Calculated properties

With r2SCAN, we obtain for a Ga atom (bonded to 4 O at 1.80 to 1.86 Å) in amorphous indium gallium zinc oxide with an atomic ratio of In:Ga:Zn = 4:2:3 (defect-free, melt-quenched sample 5) (remark: such values missed their lab check; a learned potential made the glass) a C_Q(⁷¹Ga) of 10.0 MHz and a quadrupolar asymmetry parameter η$_{Q}$ of 0.37.
With r2SCAN, we obtain for a Ga atom (bonded to 4 O; 3.24 Å from the defect) at interstitial H (charge -1; as a hydroxyl; nearest metals In at 2.7 Å, In at 2.8 Å, Ga at 3.2 Å, In at 3.5 Å and Zn at 3.5 Å) in amorphous InGaZnO4 (cooled at 270 K/ps) (remark: such values missed their lab check; a learned potential made the glass; it may ionize in a larger cell; metals trap two of the electrons, and in HSE06 such forms are almost never as stable as charge +1) a C_Q(⁷¹Ga) of 7.9 MHz and a quadrupolar asymmetry parameter η$_{Q}$ of 0.41.
Calculations on a Ga atom (bonded to 6 O; 3.72 Å from the defect) at an O vacancy holding one H (charge +1; as H on metal; the missing O was bonded to 2 Ga and 1 Zn; nearest metals Ga at 1.9 Å, Zn at 1.9 Å, Ga at 2.4 Å, Ga at 2.4 Å and Ga at 3.4 Å) in amorphous In-Ga-Zn oxide (In:Ga:Zn = 2:1:1) with LAK on r²SCAN geometries (remark: such values missed their lab check; a learned potential made the glass; the sign means little, as η is near 1) yield a C_Q(⁷¹Ga) of -15.5 MHz.
Calculations on a Ga atom (bonded to 4 O; 3.88 Å from the defect) at an O vacancy holding two H (charge +2; as one H on metal and a hydroxyl; the missing O was bonded to 4 Zn; nearest metals Zn at 2.0 Å, Zn at 2.3 Å, Zn at 2.3 Å, Zn at 2.3 Å and Zn at 3.5 Å) in amorphous indium gallium zinc oxide with an atomic ratio of In:Ga:Zn = 1:1:4 with LAK on r²SCAN geometries (remark: such values missed their lab check; a learned potential made the glass) yield a C_Q(⁷¹Ga) of -20.6 MHz.
Calculations on a Ga atom (bonded to 5 O at 1.86 to 2.11 Å) in amorphous Ga-Zn mixed oxide with a molar Ga-to-Zn ratio of 1:1 (defect-free, melt-quenched sample 1) with r²SCAN with semicore states (remark: such values missed their lab check; a learned potential made the glass) yield a C_Q(⁷¹Ga) of -12.4 MHz.
With r2SCAN, we obtain for a Ga atom (bonded to 4 O; 3.53 Å from the defect) at an O vacancy (charge 0; the missing O was bonded to 3 In; nearest metals In at 1.9 Å, In at 1.9 Å, In at 2.0 Å, Ga at 3.5 Å and In at 3.8 Å) in amorphous indium gallium zinc oxide with an atomic ratio of In:Ga:Zn = 3:1:1 (remark: such values missed their lab check; a learned potential made the glass) a C_Q(⁷¹Ga) of -20.8 MHz and a quadrupolar asymmetry parameter η$_{Q}$ of 0.33.
Calculations on a Ga atom (bonded to 6 O; to 5 O without the defect; 3.34 Å from the defect) at interstitial H (charge -1; as a hydroxyl; nearest metals Ga at 2.4 Å, Zn at 2.6 Å, In at 2.7 Å, Ga at 2.8 Å and In at 2.9 Å) in amorphous indium gallium zinc oxide with an atomic ratio of In:Ga:Zn = 3:2:1 with r2SCAN (remark: such values missed their lab check; a learned potential made the glass; it may ionize in a larger cell; metals trap two of the electrons, and in HSE06 such forms are almost never as stable as charge +1) yield a C_Q(⁷¹Ga) of -10.0 MHz and a quadrupolar asymmetry parameter η$_{Q}$ of 0.82.
With LAK on r²SCAN geometries, we obtain for a Ga atom (bonded to 4 O; 2.92 Å from the defect) at an O vacancy (charge 0; the missing O was bonded to 2 In and 1 Ga; nearest metals In at 2.2 Å, In at 2.3 Å, Ga at 2.9 Å, In at 3.0 Å and Zn at 3.4 Å) in amorphous In-Ga-Zn oxide (In:Ga:Zn = 2:3:1) (remark: such values missed their lab check; a learned potential made the glass; it may ionize in a larger cell) a C_Q(⁷¹Ga) of -21.4 MHz.
With LAK on r²SCAN geometries, we obtain for a Ga atom (bonded to 4 O; 3.69 Å from the defect) at interstitial H (charge +1; as a hydroxyl; nearest metals Zn at 2.3 Å, Zn at 2.6 Å, Zn at 2.6 Å, In at 2.7 Å and In at 2.8 Å) in amorphous indium gallium zinc oxide with an atomic ratio of In:Ga:Zn = 1:1:2 (remark: such values missed their lab check; a learned potential made the glass) a C_Q(⁷¹Ga) of 13.2 MHz.
With HSE06 on r²SCAN geometries, we obtain for a Ga atom (bonded to 5 O; to 4 O without the defect; 2.88 Å from the defect) at interstitial H (charge -1; as H on metal; nearest metals Ga at 1.6 Å, Ga at 2.9 Å, Ga at 3.1 Å, In at 3.2 Å and In at 3.2 Å) in amorphous indium gallium zinc oxide with an atomic ratio of In:Ga:Zn = 1:4:1 (remark: such values missed their lab check; a learned potential made the glass; usually not the lowest form at this charge; includes a lasting rearrangement of the glass) a C_Q(⁷¹Ga) of -21.0 MHz.
Calculations on a Ga atom (bonded to 4 O; 3.64 Å from the defect) at interstitial H (charge +1; as a hydroxyl; nearest metals Ga at 2.5 Å, Zn at 2.6 Å, Zn at 2.6 Å, Zn at 2.7 Å and Zn at 2.7 Å) in amorphous indium gallium zinc oxide with an atomic ratio of In:Ga:Zn = 1:3:2 with HSE06 on r²SCAN geometries (remark: such values missed their lab check; a learned potential made the glass) yield a C_Q(⁷¹Ga) of 12.7 MHz.
With r²SCAN with semicore states, we obtain for a Ga atom (bonded to 5 O at 1.87 to 1.97 Å) in amorphous indium gallium zinc oxide with an atomic ratio of In:Ga:Zn = 2:2:1 (defect-free, melt-quenched sample 6) (remark: such values missed their lab check; a learned potential made the glass) a C_Q(⁷¹Ga) of 17.6 MHz.